NiAuIn2 (11-20) (space group P-3m1, trigonal), slab thickness = 6.2 Å by GGA-PBEsol => calculated band gap 0.00 eV
ZrSc15Pt8Zn4 (space group R3m, rhombohedral) by GGA-PBEsol => density of states within about 0.4 eV of the Fermi level 0.762 states/eV per atom
Hg3S2F2 (space group I2_13, cubic), oxygen substituting for fluorine (OF), x_O = 25% by DFT-LDA => net spin moment of the cell 1 μB, largest spin moment on one atom 0.409 μB
Sc6Se5S (space group C2/m), (010) surface, 17.1 Å film by r2SCAN-L => calculated band gap 0.00 eV
MoSi2C3 (space group P6_3mc, hexagonal), phosphorus substituting for carbon (PC) (next to 3 Mo and 1 Si), 1-in-24 replacement by DFT-LDA => density of states within about 0.4 eV of the Fermi level 0.324 states/eV per atom
Ca3ZnAl3Ge2 (10-10) (space group P-62m, hexagonal), slab thickness = 18.1 Å by optB88-vdW => surface energy 0.97 J/m²
ordered Mg0.2Cd0.8S (space group I-4m2, tetragonal) by GGA-PBEsol => mean electron mass 0.15 electron masses
GeAs2Te4 (space group R-3m, rhombohedral), antimony substituting for germanium (SbGe), 1-in-4 replacement by SG4 (remark: doubtful: it includes the strain energy of another functional's geometry) => substitution energy 0.52 eV
lanthanum antimonide (space group P4/mmm, tetragonal) by GGA-PBEsol (remark: doubtful) => density of states within about 0.2 eV of the Fermi level 0.472 states/eV per atom, mean Fermi velocity 3.848 10⁵ m/s
AlIn2GaTeSeS2 (space group Pm) by HSE => mean electron mass 0.35 electron masses
AuSnBi2 (100) (space group Pmmn, orthorhombic), slab thickness = 5.9 Å by r²SCAN => work function 4.30 eV
HfTaS2Te2 (space group P3m1, trigonal), neutral sulfur vacancy defect (VS) (next to 3 Ta), 24-atom supercell, referenced to the pure elements by HSE06+D3(BJ) (remark: doubtful: it includes the strain energy of another functional's geometry) => defect formation energy 2.99 eV
CaPd2Au4 (space group I4/mmm) by PET-MAD-S 1.6 (machine-learned potential) => energy of formation -0.43 eV per atom
Zr2PtPdAl2 (space group P-6m2, hexagonal), copper substituting for palladium (CuPd), 1-in-6 replacement by GGA-PBEsol => density of states within about 0.4 eV of the Fermi level 0.607 states/eV per atom
chalcopyrite copper gallium telluride, antimony substituting for gallium (SbGa), 1-in-10 replacement by DFT-LDA => calculated widest gap near the Fermi level 0.387 eV, calculated gap between filled and empty levels 0.387 eV [observed: undoped CuGaTe2 (chalcopyrite, I-42d): band gap = 1.18 eV]
Rb2AuCuTe2 (010) (space group C2/m, monoclinic), slab thickness = 8.1 Å by HSE => mean distance to the nearest neighbour 2.803 Å, distance between the film's outermost nuclei 5.807 Å, shortest distance between two atoms 2.461 Å
Co2Pt2Cu (110) (space group Imm2, orthorhombic), slab thickness = 6.4 Å by SOGGA => work function 5.28 eV
VSn2Se6 (space group P-31m), sheet, 1 layer by PET-OMat-S (machine-learned potential) (remark: doubtful: it includes the strain energy of another functional's geometry) => energy of formation -0.41 eV per atom
CoNi4Cu3 (11-20) (space group P3m1, trigonal), slab thickness = 4.9 Å by SevenNet-0 (machine-learned potential) => surface energy 1.81 J/m²
T-yttrium niobate (001), slab thickness = 8.2 Å by DFT-LDA => ionization potential 7.57 eV
HfAg (space group P4/nmm), (001) surface, 6.5 Å film by GGA-PBEsol => calculated band gap 0.00 eV
MgGa2HfO6 (space group R3) by r2SCAN-L (remark: doubtful) => hole mass (harmonic mean over directions) 2.384 m_e
ordered BaAu2Si0.5Ge0.5S2Se2 (space group P2, monoclinic) by DFT-LDA => volume 24.2 Å³ per atom
Ti2VMo2 (0001) (space group R-3m, rhombohedral), slab thickness = 13.5 Å by GGA-PBEsol => calculated band gap 0.00 eV